Simulation summary

LAK on r2SCAN geometries run on amorphous In-Ga-Zn oxide (In:Ga:Zn = 2:1:3), O atom (bonded to 1 In, 1 Ga and 2 Zn; 3.90 Å from the defect) at interstitial H (charge +1; as a hydroxyl; nearest metals Zn at 2.6 Å, Ga at 2.8 Å, In at 2.8 Å, In at 2.8 Å and Ga at 2.9 Å) (remark: such values missed their lab check; a learned potential made the glass; includes a lasting rearrangement of the glass) finished: C_Q(¹⁷O) = 1.63 MHz
rev-vdW-DF2 run on reaction Ni(CH2CHCH2)2* + H* → Ni(CH2CHCH2)* + CH3CHCH2* on Ni-terminated δ-Ni2Si(100) (axes b < a < c) precovered with 7.6 H per nm², A = 1.05 nm² (remark: this method missed its lab check on clean surfaces' barriers; the layer rearranges into a higher form than its reference, and a lower one may exist) finished: ΔE‡ from the separately adsorbed reactants = 0.61 eV
rev-vdW-DF2 run on CH2 on the Rh(111) surface at a hexafluoroacetylacetonate precoverage of 1.3 nm⁻², 1.57 nm² cell, hfac: hexafluoroacetylacetonate finished: minimum adsorbate–surface C–Rh distance = 2.02 angstrom, minimum adsorbate–surface H–Rh distance = 1.84 angstrom, max. C-H bond length (adsorbate) = 1.19 angstrom
optB86b-vdW run on an antiparallel bilayer of MgCl2 on SnS2 midway between AbC AcB and AbC BaC stacking, sites lettered from the bottom, anions in capitals, strained to a common lattice (remark: not checked against measurements) finished: relative stacking energy (AbC AcB set to zero) = 11.74 meV per unit cell, spacing of the atomic planes bounding the van der Waals gap = 3.199 angstrom, potential step (top vacuum minus bottom vacuum) = 95.7 mV
r2SCAN ΔSCF on r2SCAN+rVV10 geometries run on bare Ta(110), Ti atom (in C6H18N3Ti; bonded to 3 N, and to Ta of the surface) of the adsorbed product of the step Ti(NMe2)4 → Ti(NMe2)3* + NMe2*, coverage 0.81 per nm² (remark: not checked against measurements; the product may have lower forms; less sure for a transition metal in a compound) finished: core-level Ti 2p3/2 binding-energy shift (relative to Ti bonded to 4 N in gaseous Ti(NMe2)4, after adding the adsorbate-free surface's work function) = -1.28 eV, initial-state part of the Ti 2p3/2 shift (relative to Ti bonded to 4 N in gaseous Ti(NMe2)4, after adding the adsorbate-free surface's work function) = 1.71 eV, final-state (screening) part of the Ti 2p3/2 shift (relative to Ti bonded to 4 N in gaseous Ti(NMe2)4, after adding the adsorbate-free surface's work function) = -2.99 eV
ωB97X-D3(BJ) run on reactant complex of the gas-phase protolysis NbH3Cp2 + HCl → NbH3CpCl + CpH, spin-zero state finished: d(H–C) for the bond formed by the reaction = 2.75 angstrom, Mayer bond order of the H–C bond formed in the reaction = 0.00
DD-PBE0 on HSE06 geometries run on MgO (space group Fm-3m), N on O's site next to interstitial H, charge +1, spin 1/2, about Cs symmetry finished: total spin population on the H atoms = 0.05 electrons, total spin population on the Mg atoms = 0.02 electrons, total spin population on the N atoms = 0.73 electrons, total spin population on the O atoms = 0.20 electrons
PBE0-D3(BJ)//ωB97X-D3(BJ) run on reactant complex for gas-phase abstraction from Al(C2H5)3 by atomic hydrogen to give Al(C2H4)(C2H5)2 and H2, spin-1/2 state (remark: not checked against measurements) finished: ΔH_298 with respect to the isolated reactants = -71.8 kJ mol⁻¹
r2SCAN+rVV10 run on perovskite-phase CaTiO3 with Zn occupying 1 of the Ti sites and La occupying 2 of the Ca sites in 8 formula units, stress-free P1 cell, most stable ordering found, pseudocubic frame with a ≤ b ≤ c (remark: not checked against measurements; the perovskite cell's tilts and polarity may come from its cation order; the cell is polar, so this may be a frozen ferroelectric's response; includes local shifts around the defects) finished: polarization estimated from nominal ionic charges = 8.7 μC cm⁻²
ωB97M-V//ωB97X-D3(BJ) run on gas-phase ligand-exchange reaction BBr2CH2CH3 + Zn(C2H5)2 → BBr(CH2CH3)2 + Zn(C2H5)Br finished: Eckart tunneling coefficient of the highest-lying transition state at 100 °C = 1, Eckart tunneling coefficient of the highest-lying transition state at 200 °C = 1, Eckart tunneling coefficient of the highest-lying transition state at 300 °C = 1, Eckart tunneling coefficient of the highest-lying transition state at 400 °C = 1
HSE06 on r2SCAN geometries run on cubic AlAs (aluminum arsenide) (space group F-43m), compression ∥ [110], all other σij = 0 (remark: past the first instability in r2SCAN; on a coarse k-mesh that may miss the band edges) finished: band-gap energy at the highest point of the r2SCAN stress–strain curve = 0.00 eV
r²SCAN run on In2O3 in the amorphous state, O atom (bonded to 4 In; 3.72 Å from the defect) at an O vacancy with one H 2.6 Å away (charge -1; as H on metal; the missing O was bonded to 4 In; the metals nearest to the vacant site are In at 1.8 Å, In at 2.1 Å, In at 2.3 Å, In at 3.0 Å and In at 3.9 Å) (remark: not checked against measurements; a learned potential made the glass; it may ionize in a larger cell; metals trap two of the electrons, and in HSE06 such forms are almost never as stable as charge +1; without the cell's charged background, about 0.2 eV higher per unit of positive charge; with the core hole its sign may differ) finished: initial-state contribution to the O 1s binding energy shift from the average over O atoms in the defect-free film = 0.34 eV, initial-state oxygen 1s core-electron binding energy minus that of the same atom without the defect = -0.15 eV
HSE06-D3(BJ)//r2SCAN+rVV10 run on bare (-111) surface of monoclinic ZrO2, reaction InMe3 → InMe2* + Me* (dissociative adsorption), simulation cell of area 1.33 nm² (remark: not checked against measurements) finished: reactant adsorption energy (negative if bound) = -1.62 eV, ΔE_rxn (separated reactants → product) = -1.44 eV, reaction energy from separated reactants to product at the most stable site found = -1.43 eV
r2SCAN+rVV10 on rescaled rev-vdW-DF2 geometries run on outward chlorine transport at the WSi2(112) surface (tetragonal phase, Si termination), Cl coverage 1.2 nm⁻², outward, lowest-energy site at 2.15–4.3 Å depth → lowest-energy surface site (remark: not checked against measurements; metastable, as a structure with a displaced host atom lies lower; the saddle leads to a state with a displaced host atom; not the effective barrier, as the route passes a lower minimum that would trap the atom) finished: transition-state energy relative to the initial state, excluding zero-point energy = 0.32 eV
r²SCAN run on alpha-Al2O3 (space group R-3c), N on O's site next to a vacancy of O, net spin 1 μB at charge +2 and 0 μB at charge +1, in a metastable form at charge +1 (remark: such values missed their lab check) finished: free-to-bound emission linewidth at 0 K (electron capture in charge state +2) = 0.78 eV
r²SCAN run on BN (space group F-43m), Fe on B's site, charge -1, 4 unpaired electrons finished: on-site spring constant k_min of iron in the most compliant direction = 24.9 eV/Å², on-site IFC of Fe (intermediate axis) = 24.9 eV/Å², on-site spring constant k_max of iron in the direction of greatest stiffness = 34.7 eV/Å²
HSE06 on r2SCAN+rVV10 geometries run on anatase-phase TiO2 with 2 In substituted for Ti and 1 O atom removed in a cell of 24 formula units, lowest-energy ordering sampled, stress-free Pm structure (remark: not checked against measurements) finished: computed energy gap = 3.83 eV
LAK on r2SCAN geometries run on amorphous InGaZnO4 generated with a cooling rate of 3 K/ps, O atom (bonded to 1 Ga and 3 Zn; 4.00 Å from the defect) at an O vacancy (charge 0; the missing O was bonded to 2 In and 2 Zn; nearest metals In at 1.9 Å, In at 1.9 Å, Zn at 2.2 Å, Zn at 2.3 Å and Ga at 3.4 Å) (remark: such values missed their lab check; a learned potential made the glass) finished: C_Q(¹⁷O) = 2.92 MHz
r2SCAN+rVV10//rev-vdW-DF2 run on reaction 5/2 [Al(N(CH3)2)3]2(g) + ZrCpCl3(g) → ZrAl3(s) + AlCp(g) + AlCl3(g) + 15 CH3NCH2(g) + 15/2 H2(g) (remark: this method missed its lab check, putting depositions too far uphill) finished: electronic reaction energy ΔEr = 30.75 eV, reaction free energy ΔG(T = 200 °C, pi = 1 bar for each gas) = 12.23 eV, reaction free energy ΔG(T = 300 °C, pi = 1 bar for each gas) = 8.98 eV, reaction free energy ΔG(T = 400 °C, pi = 1 bar for each gas) = 5.72 eV
PBEsol ΔSCF on r2SCAN+rVV10 geometries run on adsorbate-free Co(0001), surface Co atom (bonded to 9 Co, and to Hf of the adsorbate; 0.1 Å below the adsorbate-free surface's top heavy atom; one of 2 alike) beside intact adsorbed HfF4, coverage = 1.19/nm2 (remark: its lab check passed, but had no case like this; about the mean of a spin-split line) finished: Co 2p3/2 core-level shift with respect to the substrate line = -0.16 eV
RPBE on r2SCAN geometries run on Hf on Ta's site in amorphous TaB2, mean over sites (remark: not checked against measurements; a learned potential made the glass; sites were chosen for an easy hop of the host's atom) finished: impurity–vacancy binding energy with a neighboring V_Ta (positive values mean attraction) = 0.15 eV, ΔE‡ for the hop into a neighboring Ta vacancy = 1.78 eV, vacancy-hop activation energy relative to Ta self-diffusion (migration barrier difference minus binding energy) = -0.20 eV
HSE06 run on Ga replacing Hf near the interface of an amorphous HfO2 layer on amorphous InGaZn4O7, d = 6.0 Å from interface 2 into a-HfO2, local coordination 6 × O (remark: one site in one model; involves a charge at which the stack's own anions bond to each other; this method missed its lab check) finished: +1/-1 CTL referenced to the VBM of amorphous InGaZn4O7 = 1.76 eV, EC − Et (+1/-1, a-InGaZn4O7) = 0.71 eV, +1/-1 CTL referenced to the VBM of amorphous HfO2 = 1.61 eV, EC − Et (+1/-1, a-HfO2) = 3.95 eV
HSE06 run on H interstitial close to the Ge(001)/Al2O3 interface, 0.3 Å into the Ge from interface 2, the lower (001) face of Ge against Al2O3, bonded to 1 O at charge +1, bonded to 1 O at charge -1 (remark: one site in one model; its rebonding leaves an atom further out short of a bond) finished: net spin magnetic moment in charge state 0 = 1 Bohr magnetons, shortest bond length of the H atom, to Ge, charge state 0 = 1.559 angstrom, intrinsic atomic orbital (IAO) partial charge of H in charge state 0 = -0.03 e, max. Hirshfeld spin per atom (Ge, q = 0) = 0.40 Bohr magnetons
PBEsol with a finer k-mesh on r2SCAN+rVV10 geometries run on wurtzite Al0.67Sc0.33N(0001) capacitor with short-circuited W(110) electrodes, 8 cation planes thick, ordered alloy with zigzag chains of the rarer cation, bcc W strained to fit the film, abrupt single-domain model, with 1 N added for each outermost cation at its top interface, polarized toward the top interface (remark: the same calculation in HSE06 missed its lab check) finished: n-type SBH (polarization away from the interface) = 0.79 eV, n-type SBH (polarization into the interface) = 1.62 eV, hole injection barrier at the electrode from which the polarization points away = 2.11 eV, hole injection barrier at the electrode to which the polarization points = 1.28 eV